AM05 run on Ba3Mg2Al7 (C2/m) finished: density of states within about 0.4 eV of the Fermi level = 0.448 states/eV per atom
r2SCAN meta-GGA run on ScHfZr6 (Amm2), neutral antisite Sc on the Zr sublattice (Sc(Zr)) (site 2 of 4), 32-atom host supercell finished: density of states within about 0.4 eV of the Fermi level = 0.871 states/eV per atom
GGA-PBEsol run on Y2Rh3Au (R-3m), neutral antisite Y on the Au sublattice (Y(Au)), 24-atom host supercell finished: density of states within about 0.4 eV of the Fermi level = 0.774 states/eV per atom
optB88-vdW run on CaPd2GeSi (P4/nmm) finished: density of states within about 0.4 eV of the Fermi level = 0.508 states/eV per atom
LDA+U run on GdYPd6In (P3m1) finished: density of states within about 0.4 eV of the Fermi level = 0.375 states/eV per atom, spin polarisation near the Fermi level = 2.63 %, largest spin moment on one atom = 6.916 μB
optB88-vdW run on PtPdSi (P4/nmm) finished: density of states within about 0.4 eV of the Fermi level = 0.221 states/eV per atom
r2SCAN meta-GGA run on Fe4PdPtNi10 (P2/m) finished: density of states within about 0.4 eV of the Fermi level = 0.656 states/eV per atom, spin polarisation near the Fermi level = -58.05 %, largest spin moment on one atom = 3.227 μB, energy of mixing from Fe2PdNi5 and Fe2PtNi5 in the Pbam structure = 0.056 meV/atom
vdW-DF3-opt2 run on La8AsTe4S3 (R-3m) finished: density of states within about 0.4 eV of the Fermi level = 0.478 states/eV per atom
DFT-LDA run on Y8GeAs3Te4 (R-3m), substitutional S impurity at the Te site (S(Te)) (site 1 of 2), 1-in-8 replacement finished: density of states within about 0.4 eV of the Fermi level = 0.331 states/eV per atom
r2SCAN+rVV10 run on Ag2CuSnSe4 (I-4), substitutional Fe impurity at the Cu site (Fe(Cu)), 1-in-4 replacement finished: density of states within about 0.4 eV of the Fermi level = 0.439 states/eV per atom, spin polarisation near the Fermi level = 3.79 %, net spin moment of the cell = 4.304 μB, largest spin moment on one atom = 3.611 μB
r2SCAN-L run on Zr8C3N4 (C2/m), neutral native N interstitial (N(i)), 30-atom host supercell finished: density of states within about 0.4 eV of the Fermi level = 0.287 states/eV per atom
GAM run on Fe8Co (I4/mmm), neutral Fe monovacancy (V(Fe)) (next to 8 Fe), 27-atom host supercell finished: density of states within about 0.4 eV of the Fermi level = 0.758 states/eV per atom, spin polarisation near the Fermi level = -65.65 %, net spin moment of the cell = 67.55 μB, largest spin moment on one atom = 2.865 μB
r2SCAN meta-GGA run on MnFe3Al2B4 (Cm) finished: density of states within about 0.4 eV of the Fermi level = 0.341 states/eV per atom, spin polarisation near the Fermi level = 27.95 %, largest spin moment on one atom = 1.426 μB, energy of mixing from Mn2AlB2 and Fe2AlB2 in the Cmmm structure = 7.769 meV/atom
GGA-PBEsol run on CoNi5In2 (I4/mmm) finished: density of states within about 0.4 eV of the Fermi level = 1.162 states/eV per atom, spin polarisation near the Fermi level = -49.66 %, largest spin moment on one atom = 1.394 μB, energy of mixing from Ni3In and Co3In in the Pm-3m structure = 12.26 meV/atom
r2SCAN meta-GGA run on SrAu2Ga2 (Cmme), Ge substituting for Ga (5-fold site), 1 in 12 finished: density of states within about 0.4 eV of the Fermi level = 0.396 states/eV per atom
BEEF-vdW run on MgLaPd2Zn (I-4m2) finished: density of states within about 0.4 eV of the Fermi level = 0.518 states/eV per atom
HSE06 hybrid DFT run on TiNbMo6 (Amm2), neutral H in an interstitial position (H(i)), 32-atom host supercell finished: density of states within about 0.4 eV of the Fermi level = 0.486 states/eV per atom
r2SCAN+SOC run on CsKIn2Pb2 (P4mm), Sr substituting for K, 1 in 4 (remark: doubtful) finished: density of states within about 0.4 eV of the Fermi level = 0.218 states/eV per atom
GGA-PBEsol run on Au4Ag3Bi (Pmma), neutral Ag vacancy (site 3 of 3), 32-atom cell (remark: doubtful) finished: density of states within about 0.4 eV of the Fermi level = 0.281 states/eV per atom
OFR2 run on CaMg4Rh (Pmma), neutral antisite Mg on the Ca sublattice (Mg(Ca)), 24-atom host supercell finished: density of states within about 0.4 eV of the Fermi level = 0.513 states/eV per atom
HSE12 run on Fe2TlS2 (I4/mmm) finished: density of states within about 0.4 eV of the Fermi level = 0.210 states/eV per atom
GGA-PBEsol run on YbNi5 (P6/mmm), substitutional Co impurity at the Ni site (Co(Ni)) (8-fold site), 1-in-30 replacement (remark: doubtful) finished: density of states within about 0.4 eV of the Fermi level = 2.766 states/eV per atom, net spin moment of the cell = 14.93 μB
GGA-PBEsol run on TiMo2Ge6 (C222), neutral Mo vacancy, 36-atom cell finished: density of states within about 0.4 eV of the Fermi level = 0.412 states/eV per atom
DFT-LDA run on Mg4YAg (Pmma) finished: density of states within about 0.4 eV of the Fermi level = 0.483 states/eV per atom
GGA-PBEsol run on YbPtGe (Pnma) finished: density of states within about 0.4 eV of the Fermi level = 3.745 states/eV per atom
HSE06 hybrid DFT run on SrIrCuZn (R3m), neutral Sr monovacancy (V(Sr)), 32-atom host supercell finished: density of states within about 0.4 eV of the Fermi level = 0.326 states/eV per atom
vdW-DF3-opt2 run on Ti2NbMo3N6 (R3) finished: density of states within about 0.4 eV of the Fermi level = 0.354 states/eV per atom
HSE06 hybrid DFT run on Ti4Mo2Ge5 (C2/c) finished: density of states within about 0.4 eV of the Fermi level = 0.415 states/eV per atom
DFT-LDA run on W3Mo (C2/m), neutral W monovacancy (V(W)) (site 3 of 3), 32-atom host supercell finished: density of states within about 0.4 eV of the Fermi level = 0.538 states/eV per atom
r2SCAN meta-GGA run on Mg2ZrRh (F-43m) finished: density of states within about 0.4 eV of the Fermi level = 0.833 states/eV per atom
r2SCAN meta-GGA run on FeSc2Ge2 (Immm) finished: density of states within about 0.4 eV of the Fermi level = 0.687 states/eV per atom, spin polarisation near the Fermi level = -23.34 %, largest spin moment on one atom = 2.560 μB
GGA-PBEsol run on Sc4C2SSe (P-6m2), N substituting for C, 1 in 8 finished: density of states within about 0.4 eV of the Fermi level = 0.176 states/eV per atom